Computed values

surface reaction CH3CH2I* → C2H5* + I* over Rh(111) at a Me-amd coverage of 2.5 per nm², 1.57 nm² cell, Me-amd: N,N'-dimethylacetamidinate | r2SCAN+rVV10//rev-vdW-DF2 (remark: the same calculation in rev-vdW-DF2 missed its lab check on clean surfaces' barriers; the slab's lower magnetic state isn't used) | activation barrier relative to the adsorbed reactant 0.31 eV | reverse activation energy relative to the separately adsorbed products 2.03 eV
reaction Ir(MeCp)(chd)* → Ir(chd)* + (MeCp)* on Ir(211) precovered with 7.7 O per nm², 1.82 nm² cell, chd: 1,3-cyclohexadiene | optB88-vdW//rev-vdW-DF2 (remark: the same calculation in rev-vdW-DF2 missed its lab check on clean surfaces' barriers; an adsorbate's ring lies on the surface, and has nearly left its metal; an adsorbed state may be short-lived) | activation barrier relative to the adsorbed reactant 0.01 eV
reaction SiH3N(CH3)2* → N(CH3)2* + SiH3* on Ni/Si-terminated NiSi(111) precovered with 1.9 dmap per nm², 1.54 nm² cell, dmap: 1-dimethylamino-2-propoxide | optB88-vdW//rev-vdW-DF2 (remark: the same calculation in rev-vdW-DF2 missed its lab check on clean surfaces' barriers; an adsorbed state may be short-lived; the layer has a lower arrangement that the search missed) | activation barrier relative to the adsorbed reactant 0.42 eV
elementary step *CH3CH(CH3)OH → *CH3C(CH3)OH + *H on Ru(0001) in the presence of 1.9 adsorbed MeCp per nm², cell cross-section 1.59 nm^2 | optB88-vdW//rev-vdW-DF2 (remark: the same calculation in rev-vdW-DF2 missed its lab check on clean surfaces' barriers) | activation barrier relative to the adsorbed reactant 1.03 eV
reaction AlH2(hfac)* → AlH(hfac)* + H* on Al/Cu-terminated θ-CuAl2(101), hfac: hexafluoroacetylacetonate | rev-vdW-DF2 (remark: this method missed its lab check; the barrier may be too low, as DFT didn't follow the whole path) | activation barrier relative to the adsorbed reactant 0.39 eV | ETS relative to the gas-phase reactant -1.63 eV
TaNI3* → TaI3* + N* on ε-TaN(10-11) (N-terminated) | optB88-vdW//rev-vdW-DF2 (remark: the same calculation in rev-vdW-DF2 missed its lab check) | activation barrier relative to the adsorbed reactant 2.65 eV
reaction Ru(Me-amd)2(CO)2* → Ru(CH3NC(CH3)NCH2)(Me-amd)(CO)2* + H* on Al-terminated RuAl(100) precovered with 22.3 Ru per nm², 1.61 nm² cell, Me-amd: N,N'-dimethylacetamidinate | optB88-vdW//rev-vdW-DF2 (remark: the same calculation in rev-vdW-DF2 missed its lab check on clean surfaces' barriers; an adsorbed state may be short-lived; the search may have missed a lower arrangement of the layer) | activation barrier relative to the adsorbed reactant 0.54 eV
SiCl4* dissociation into SiCl3* and Cl* on Si-terminated Mo3Si(110) with 7.4 preadsorbed Br atoms per nm², cell cross-section 1.35 nm^2 | r2SCAN+rVV10//rev-vdW-DF2 (remark: the same calculation in rev-vdW-DF2 missed its lab check on clean surfaces' barriers; the saddle has no imaginary mode on a rigid slab; the layer rearranges into a higher form than its reference, and a lower one may exist; a lower path may have been missed) | activation barrier relative to the adsorbed reactant 2.73 eV | ETS relative to the gas-phase reactant 2.36 eV
reaction Pt(CH2)(CH3)(cod)* → Pt(CH3)(cod)* + CH2* on Pt(111), cod: 1,5-cyclooctadiene | optB88-vdW//rev-vdW-DF2 (remark: the same calculation in rev-vdW-DF2 missed its lab check; an adsorbate's ring lies on the surface, and has nearly left its metal) | activation barrier relative to the adsorbed reactant 0.36 eV
NH(a) → H(a) + N(a) on the Mo(321) surface with a preadsorbed NH layer of areal density 14.4 nm⁻², cell cross-section 1.11 nm^2 | RPBE//rev-vdW-DF2 (remark: the layer rearranges into a higher form than its reference, and a lower one may exist; the search may have missed a lower arrangement of the layer) | activation barrier relative to the adsorbed reactant 0.89 eV | reverse activation energy relative to the separately adsorbed products 1.44 eV | ΔETS relative to the clean surface (gas-phase reference for both) 0.79 eV
the reaction Ni(CH2CHCH2)(Cp)* → Ni(CH2CHCH)(Cp)* + H* on Al-terminated NiAl(100) | optB88-vdW//rev-vdW-DF2 (remark: the same calculation in rev-vdW-DF2 missed its lab check; the barrier may be too low, as DFT didn't follow the whole path) | activation barrier relative to the adsorbed reactant 0.75 eV | ETS relative to the gas-phase reactant -3.03 eV
reaction Al(N(CH3)2)I* → AlI* + N(CH3)2* on Al-terminated D023-ZrAl3(110) | r2SCAN+rVV10//rev-vdW-DF2 (remark: the same calculation in rev-vdW-DF2 missed its lab check) | activation barrier relative to the adsorbed reactant 1.01 eV
the reaction SiH2SiH2* → 2 SiH2* on Ni-terminated δ-Ni2Si(100) (axes b < a < c) precovered with 2.9 PF3 per nm², 1.05 nm² cell | optB88-vdW//rev-vdW-DF2 (remark: the same calculation in rev-vdW-DF2 missed its lab check on clean surfaces' barriers; the layer rearranges into a higher form than its reference, and a lower one may exist; an earlier saddle may be higher) | activation barrier relative to the adsorbed reactant 0.96 eV | reverse activation energy relative to the separately adsorbed products 0.65 eV | ΔETS relative to the clean surface (gas-phase reference for both) 0.55 eV
adsorbed Al(CH3)3Cl → adsorbed Al(CH3)3 + adsorbed Cl on η2-CuAl(001) with Al/Cu termination, lattice axes labelled so that b < c < a | RPBE//rev-vdW-DF2 (remark: the saddle has no imaginary mode on a rigid slab; an earlier saddle may be higher) | activation barrier relative to the adsorbed reactant 0.50 eV
reaction SiH2I2* → SiH2I* + I* on Si-terminated MnP-type RhSi(011) (axes b < a < c) precovered with 4.4 PF3 per nm², cell cross-section 1.58 nm^2 | rev-vdW-DF2 (remark: this method missed its lab check on clean surfaces' barriers) | activation barrier relative to the adsorbed reactant 1.17 eV | reverse activation energy relative to the separately adsorbed products 1.51 eV | ETS relative to the gas-phase reactant 0.81 eV
reaction Si3H8* → SiH3SiH2* + SiH3* on Si-terminated PtSi(011) (axes b < a < c) precovered with 15.8 Si per nm², cell cross-section 1.58 nm^2 | RPBE//rev-vdW-DF2 (remark: the search may have missed a lower arrangement of the layer; the reactant is unbound in this method, so this means little) | activation barrier relative to the adsorbed reactant 1.15 eV